Simulation summary

Within PBE, Mn substituting for Ir (next to 4 Co and 8 Ir) in CoIr (space group P4/nmm) (25% Mn) is found to have a DOS near E$_F$ (about ±0.4 eV) of 1.257 states/eV per atom, an electron spin polarization in an energy window around E$_F$ of -31.17 %, a total magnetization of the cell of 9.366 μB and a largest single-site spin moment (m$_{max}$) of 2.693 μB.
Within rev-vdW-DF2, S substituting for Se (site 4 of 6) in HfTaSe3Te (space group Pm) (1 in 12) is found to have a DOS near E$_F$ (about ±0.4 eV) of 0.414 states/eV per atom.
Within PBE+D3(BJ), a neutral Sb vacancy (next to 1 Ga and 3 In) in In2GaSb3 (space group P3m1) (24-atom cell) is found to have a DOS near E$_F$ (about ±0.4 eV) of 0.152 states/eV per atom.
O substituting for N (site 6 of 6) in Hf2TiNb3N6 (space group P3m1) (16.7% O) was studied in AM05, where its DOS near E$_F$ (about ±0.4 eV) equals 0.354 states/eV per atom.
Within SCAN, a neutral missing niobium atom (VNb) in CNNbTa (space group P6$_3$mc) (under -0.8% of biaxial strain in the (0001) plane, 32-atom cell) (remark: doubtful: the average over energy may be far from the value at the Fermi level itself, and can even change the other way) is found to have a DOS near E$_F$ (about ±0.4 eV) of 0.258 states/eV per atom.
Selenium at the arsenic position in tetragonal Y2AsBr3 (space group P4/mmm) (1/4 substitution) was studied in PBEsol, where its DOS near E$_F$ (about ±0.4 eV) equals 0.184 states/eV per atom.
AlMoSi (space group P3$_2$12) was studied in PBEsol, where its DOS near E$_F$ (about ±0.4 eV) equals 0.448 states/eV per atom.
Within LAK, a neutral lead antisite on the gallium site (PbGa) in GaPb$_3$ (space group P6$_3$/mmc) (24-atom cell) is found to have a DOS near E$_F$ (about ±0.4 eV) of 0.536 states/eV per atom.
A neutral Bi vacancy in Bi2Pd (space group I4/mmm) (under -1.2% of biaxial strain in the (001) plane, 27-atom cell) was studied in rev-vdW-DF2, where its DOS near E$_F$ (about ±0.4 eV) equals 0.402 states/eV per atom.
Within optB88-vdW, WMoTe4 (space group Pmn21) is found to have a DOS near E$_F$ (about ±0.4 eV) of 0.325 states/eV per atom.
Sulfur substituting for selenium (SSe) (next to 1 Mo and 2 Nb) in MoNbSe$_4$ (space group Pmma) (1 in 16) was studied in r²SCAN+D3(BJ) (remark: doubtful: the cells may differ in a second way, such as a distortion that only some of them made, so their differences needn't come from the stated change), where its DOS near E$_F$ (about ±0.4 eV) equals 0.409 states/eV per atom.
Within PBEsol, a neutral Cu-on-Ni antisite in NiCuSi (space group F-43m) (24-atom cell) is found to have a DOS near E$_F$ (about ±0.4 eV) of 0.439 states/eV per atom.
Within r2SCAN, a neutral lithium antisite on the antimony site (LiSb) in lithium antimonide (space group Pm$\bar{3}$m) (32-atom cell) is found to have a DOS near E$_F$ (about ±0.4 eV) of 0.239 states/eV per atom.
Se$_2$TaTe$_2$W (space group P3m1) (under +2% of biaxial strain in the (0001) plane) was studied in rev-vdW-DF2, where its DOS near E$_F$ (about ±0.4 eV) equals 0.416 states/eV per atom.
Co$_8$Sn$_4$TiV$_3$ (space group Pm$\bar{3}$m) was studied in PBEsol, where its DOS near E$_F$ (about ±0.4 eV) equals 1.002 states/eV per atom, its electron spin polarization in an energy window around E$_F$ equals 15.75 %, its largest single-site spin moment (m$_{max}$) equals 1.004 μB and its ΔH$_{mix}$ relative to VCo$_2$Sn (Fm$\bar{3}$m) and TiCo$_2$Sn (Fm$\bar{3}$m) equals 0.516 meV per atom.
P substituting for Se (site 3 of 3) in Hf4Se3Te5 (space group P3m1) (11.1% P) was studied in PBE+D3(BJ), where its DOS near E$_F$ (about ±0.4 eV) equals 0.244 states/eV per atom.
Within PW91, carbon substituting for boron (CB) in AlB2-type yttrium diboride (25% C) is found to have a DOS near E$_F$ (about ±0.4 eV) of 0.252 states/eV per atom.
NbRu$_2$Ti (space group Fm$\bar{3}$m) was studied in r2SCAN, where its DOS near E$_F$ (about ±0.4 eV) equals 1.018 states/eV per atom.
Within PBEsol, zinc substituting for copper (ZnCu) in AlCuNb$_2$ (space group Pmmm) (under +1% of biaxial strain in the (001) plane ({100} on the underlying tetragonal axes), 12.5% Zn) is found to have a DOS near E$_F$ (about ±0.4 eV) of 0.635 states/eV per atom.
Within PBE, Ni$_7$Sn$_4$ (space group P$\bar{6}$m2) is found to have a DOS near E$_F$ (about ±0.4 eV) of 0.596 states/eV per atom.
Cobalt substituting for nickel (CoNi) in NiPtSi (space group Imm2) (under +3% of biaxial strain in the (110) plane, 1 in 8) was studied in PBEsol, where its DOS near E$_F$ (about ±0.4 eV) equals 0.399 states/eV per atom.
Nb substituting for Ta in C15 TaCo2 (space group Fd-3m) (1 in 8) was studied in PBE, where its DOS near E$_F$ (about ±0.4 eV) equals 1.466 states/eV per atom, its electron spin polarization in an energy window around E$_F$ equals -12.93 % and its largest single-site spin moment (m$_{max}$) equals 0.378 μB.
Within r2SCAN, a neutral missing sulfur atom (VS) in Cd$_2$SSe (space group R$\bar{3}$m) (28-atom cell) is found to have a DOS near E$_F$ (about ±0.4 eV) of 0.126 states/eV per atom.
Within PBEsol, a neutral missing iron atom (VFe) in ferric oxide (space group R$\bar{3}$c) (40-atom cell) is found to have a DOS near E$_F$ (about ±0.4 eV) of 0.736 states/eV per atom, an electron spin polarization in an energy window around E$_F$ of -72.81 %, a total magnetization of the cell of 18 μB and a largest single-site spin moment (m$_{max}$) of 1.141 μB.